{"formula": "orthorhombic BaCuTe2O7", "sg": "Ama2, #40", "xc": "r2SCAN", "modulus of rigidity [GPa]": 50, "E [GPa]": 126}
{"formula": "orthorhombic intermetallic CaIrSn2", "sg": "Cmcm, #63", "xc": "r2SCAN", "cell volume per atom [A^3/atom]": 22.2}
{"formula": "wollastonite-2M (calcium metasilicate)", "xc": "diffusion Monte Carlo on cohesion (with LDA's fixed nodes)", "atomisation energy per atom calculated with diffusion QMC [eV atom⁻¹]": 6.27}
{"formula": "Cu2Ga2TeS3", "sg": "C2", "xc": "r2SCAN+rVV10", "first-step O2 uptake by mass [%]": 1.3}
{"formula": "NaTlBi2", "sg": "P4/mmm", "xc": "r2SCAN", "cell volume per atom [A^3/atom]": 30.0}
{"formula": "tetragonal potassium aluminum telluride KAlTe2", "sg": "I4/mcm, #140", "xc": "r2SCAN+rVV10", "modulus of rigidity [GPa]": 16, "E [GPa]": 39}
{"formula": "tetragonal intermetallic Fe3Co4Ga", "sg": "P4/mmm, #123", "xc": "r2SCAN+DMFT at 600 K with a fixed double counting, paramagnetic", "DMFT spectral gap in the paramagnetic state [eV]": 0.0, "maximum root-mean-square z component of the instantaneous local moment in DMFT [Bohr magnetons]": 2.72, "maximum persistent local magnetic moment along one axis in the paramagnetic state (DMFT) [Bohr magnetons]": 2.48}
{"formula": "TiCoPt", "sg": "Cmcm", "case": "compare: mixture", "xc": "PBEsol", "electronic band gap from the PBE functional revised for solids (PBEsol) [eV]": 0.00}
{"formula": "Nb4CoSi", "sg": "P4/mcc", "xc": "PBEsol", "bulk elastic modulus [GPa]": 205}
{"formula": "SmMn7O12", "sg": "Im-3", "case": "(211) surface", "xc": "r2SCAN", "surface energy [J m-2]": 1.28}
{"formula": "CuMg2InS4", "sg": "I-42m", "xc": "r2SCAN+rVV10", "bulk elastic modulus [GPa]": 68}
{"formula": "Pd6Au5Ge", "sg": "Immm", "case": "(123) surface", "xc": "r2SCAN", "work function [eV]": 5.06}
{"formula": "(010) monoclinic intermetallic Mn4Al5 surface", "sg": "C2/m, #12", "xc": "r2SCAN", "surface energy [J m-2]": 1.72}
{"formula": "rhombohedral intermetallic Rh2Zn5", "sg": "R-3m, #166", "xc": "the RPA on a reaction (on r2SCAN's orbitals)", "RPA reaction energy for release of solid Zn [eV per Zn atom]": 0.02}
{"formula": "rhombohedral lithium palladium silicide Li6Pd2Si", "sg": "R-3m, #166", "xc": "r2SCAN", "net spin moment [μ_B/atom]": 0.00}
{"formula": "monoclinic lutetium beryllium silicide Lu2BeSi", "sg": "P21/m, #11", "xc": "r2SCAN", "modulus of rigidity [GPa]": 61.9, "E [GPa]": 149}
{"formula": "half-Heusler TiCoSb", "sg": "F-43m", "xc": "the RPA on a second structure type (on r2SCAN's orbitals)", "RPA relative energy of the ZrBeSi-type structure [meV atom⁻¹]": 359, "magnitude of the RPA energy difference from the ZrBeSi-type phase [meV atom⁻¹]": 359}
{"formula": "(01-15) rhombohedral intermetallic Fe2Ir3 surface", "sg": "R-3m, #166", "xc": "r2SCAN", "surface energy [J m-2]": 2.26}
{"formula": "orthorhombic zirconium titanium nitride Zr2TiN", "sg": "Immm, #71", "xc": "phonons alone in r2SCAN, at 300 K", "r2SCAN electron mean free path at room temperature [nm]": 5.0}
{"formula": "tetragonal titanium palladium phosphide Ti5Pd4P4", "sg": "I4/m, #87", "xc": "r2SCAN", "calculated VBM–CBM gap [eV]": 0.00}
{"formula": "claudetite (arsenic(III) oxide)", "xc": "r2SCAN+rVV10", "ρ_calc [g/cc]": 4.29, "ΔE vs. competing phases [meV atom⁻¹]": -127, "cohesive energy [eV atom⁻¹]": 4.23, "measured": "density 4020 kg/m³ (monoclinic (claudetite II)), cohesive energy 4.1007 eV per atom (claudetite, 0 K)"}
{"formula": "(20-21) hexagonal niobium chromium germanide NbCrGe surface", "sg": "P-62m, #189", "xc": "r2SCAN", "surface energy [J m-2]": 1.93}
{"formula": "orthorhombic chromium tungsten oxide CrWO4", "sg": "Cmmm, #65", "xc": "r2SCAN", "net spin moment [μ_B/atom]": 0.00}
{"formula": "rhombohedral CsClO3 (cesium chlorate)", "sg": "R3m, #160", "case": "(01-11) slab", "xc": "r2SCAN", "surface energy [J m-2]": 0.20}
{"formula": "2H-MoTe2", "sg": "P63/mmc", "xc": "r2SCAN+rVV10", "modulus of rigidity [GPa]": 30, "E [GPa]": 71}
{"formula": "orthorhombic hafnium selenide Hf3Se", "sg": "Cmcm, #63", "xc": "r2SCAN", "bulk elastic modulus [GPa]": 128}
{"formula": "maldonite (Au2Bi)", "case": "(311) slab", "xc": "r2SCAN", "remark": "perhaps lowered by a distortion", "surface energy [J m-2]": 0.72}
{"formula": "(10-10) hexagonal calcium platinum boride CaPt2B surface", "sg": "P6222, #180", "xc": "r2SCAN", "surface energy [J m-2]": 1.44}
{"formula": "monoclinic Sr2EuSbO6", "sg": "P21/c, #14", "xc": "r2SCAN", "ρ_calc [g/cc]": 6.27, "ΔE vs. competing phases [meV atom⁻¹]": -38, "cohesive energy [eV atom⁻¹]": 5.27, "measured": "Sr2EuSbO6 (tetragonal): density 6.3 g/cm³"}
{"formula": "triclinic iron titanium oxide Fe9Ti7O24", "sg": "P1, #1", "xc": "r2SCAN+U", "ρ_calc [g/cc]": 4.81, "ΔE vs. competing phases [meV atom⁻¹]": 9}
{"formula": "orthorhombic ZnSnAsP", "sg": "I212121, #24", "xc": "HSE06", "ΔE_f [eV atom⁻¹]": -0.25}
{"formula": "TiV2O7", "sg": "Pa-3", "xc": "r2SCANh", "cell volume per atom [A^3/atom]": 15.6}